Simulation summary

## Si(100)-(2×1), with one F on each dimer atom, etch step (*Si)2(*SiF)SiF → the surface without it + SiF2(g) (SiF2 leaving, with its neighbour's F; doped with P; P in place of a subsurface Si, two bonds from the site), 1.18 nm² cell
transition-state theory on rev-vdW-DF2//r2SCAN+rVV10 results
remark: r2SCAN+rVV10 missed its lab check on barriers; a state is metallic, and so sensitive to the k-mesh; for the first to leave a perfect terrace; for very heavy doping, and the dopant's effect is uncertain by about 0.1 eV; the products lie above the transition state; the saddle may be that of another motion
barrier-crossing rate constant at 25 °C, expressed as log10(k/s⁻¹): -38.7
barrier-crossing rate constant at 250 °C, expressed as log10(k/s⁻¹): -15.2
barrier-crossing rate constant at 600 °C, expressed as log10(k/s⁻¹): -2.6

## amorphous SiO₂ surface with 4.1 OH groups per square nanometer, reaction O-H* + O-SiHMe(OEt)* → (O)2SiHMe* + EtOH (later ligand exchange; following O-H* + SiHMe(OEt)2 → O-SiHMe(OEt)* + EtOH; the grafted Si is bonded to one O of the surface), 1.45 nm² cell
transition-state theory on r2SCAN+rVV10 results
remark: this method missed its lab check on barriers; one patch of a glass that a learned potential made; the reference surface relaxed to a lower form
lg(k/s⁻¹) for passage through the transition state at 100 °C: -5.8
lg(k/s⁻¹) for passage through the transition state at 200 °C: -2.1
lg(k/s⁻¹) for passage through the transition state at 300 °C: 0.3
lg(k/s⁻¹) for passage through the transition state at 400 °C: 2.0

## β-Si3N4(0001) with 6.0 Cl and 6.0 NH per nm², etch step (*N)2(*NH)SiCl + HCl(g) + H2O(g) → (*N)2SiCl2···*NH2 + H2O(g) (HCl adding across the Si-N back bond (to *NH), with H2O as the proton's relay), 1.50 nm² cell
transition-state theory on r2SCAN+rVV10 results
remark: this method missed its lab check on barriers; a higher saddle may lie on the way; a lower path may exist; the products lie above the transition state
log10 k (k in s⁻¹, reaction from the adsorbed state, 25 °C): -26.8
log10 k (k in s⁻¹, reaction from the adsorbed state, 250 °C): -11.7
log10 k (k in s⁻¹, reaction from the adsorbed state, 600 °C): -3.8

## otherwise clean Ge(001)-(2×1) surface, reaction SbH* → Sb* + H* (decomposition of an adsorbed fragment; the group's H moves to a surface Ge atom that is two bonds from its site) bridging the two atoms of one dimer (Ge and Ge), 2.56 nm² cell
transition-state theory on HSE06-D3(BJ)//r2SCAN+rVV10 results
remark: r2SCAN+rVV10 missed its lab check on barriers
log10[k(300 °C)/s⁻¹]: 5.3
log10[k(400 °C)/s⁻¹]: 6.4
log10[k(500 °C)/s⁻¹]: 7.2

## otherwise H-covered Si(001)-2×1, with its top layer of Ge, reaction Ga(C2H5)2* → GaH(C2H5)* + C2H4(g) (β-hydride elimination; the group's β H atom goes to the Ga atom that bore the alkyl) at the two atoms of one dimer (Ge-Ga(C2H5)2 and Ge-H), 2.36 nm² cell
transition-state theory on HSE06-D3(BJ)//r2SCAN+rVV10 with a CCSD(T) cluster correction results
remark: not checked against measurements
lg(k/s⁻¹) for passage through the transition state at 400 °C: 1.9
lg(k/s⁻¹) for passage through the transition state at 600 °C: 4.3
lg(k/s⁻¹) for passage through the transition state at 800 °C: 5.8
lg(k/s⁻¹) for passage through the transition state at 1000 °C: 6.8

## amorphous Si₂N₂O with 1.7 × 10¹⁴ NH₂/cm², 3.4 × 10¹⁴ OH/cm² and 3.4 × 10¹⁴ NH/cm², etch step (*NH)2(*O)Si(OH) + HF(g) + H2O(g) → (*NH)2SiF(OH) + *OH + H2O(g) (HF breaking the Si-O back bond, with H2O as the proton's relay), at the Si that starts bonded to O at 1.62, O at 1.66, N at 1.70 and N at 1.73 Å, whose 1.66 Å bond breaks, 1.18 nm² cell
transition-state theory on HSE06-D3(BJ)//r2SCAN+rVV10 results
remark: r2SCAN+rVV10 missed its lab check on barriers; a lower path may exist; its edge-sharing tetrahedra may be unusually reactive; one patch of a glass that a learned potential made; one site of one small amorphous model; the surface is metastable, as it has a lower form
log10 k (k in s⁻¹, reaction from the adsorbed state, 25 °C): -30.0
log10 k (k in s⁻¹, reaction from the adsorbed state, 250 °C): -12.2
log10 k (k in s⁻¹, reaction from the adsorbed state, 600 °C): -2.7

## AlN(101̄0) with every surface Al capped by one NH₂ and every surface N by one H, reaction N-AlMe2* + NH2 → N-AlMe(CH2)* + NH3 (hydrogen abstraction by a radical; following N-H* + AlMe3 → N-AlMe2* + CH4; the grafted Al is bonded to one N and one NH2 of the surface), 0.93 nm² cell
transition-state theory on r2SCAN+rVV10 results
remark: not checked against measurements
base-10 logarithm of the forward reaction rate constant (s⁻¹) from the adsorbed complex at 100 °C: 9.6

## otherwise clean GaAs(111)A-2×2, reaction Cl* + H* → HCl(g) (recombinative desorption) at two bonded surface atoms (Ga-Cl and As-H), 1.66 nm² cell
transition-state theory on RPBE//r2SCAN+rVV10 results
remark: r2SCAN+rVV10 missed its lab check on barriers
log10[k(400 °C)/s⁻¹]: 5.9
log10[k(550 °C)/s⁻¹]: 7.2
log10[k(700 °C)/s⁻¹]: 8.2

## hydroxylated monoclinic HfO₂(1̄11), with 2.3 terminal OH and 2.3 bridging OH per nm², reaction O-H* + Ge2H6 → O-GeH3* + GeH4 (first ligand exchange; GeH3 = germyl), 1.31 nm² cell
transition-state theory on HSE06-D3(BJ)//r2SCAN+rVV10 results
remark: r2SCAN+rVV10 missed its lab check on barriers
base-10 logarithm of the forward reaction rate constant (s⁻¹) from the adsorbed complex at 300 °C: 2.0
base-10 logarithm of the forward reaction rate constant (s⁻¹) from the adsorbed complex at 400 °C: 3.4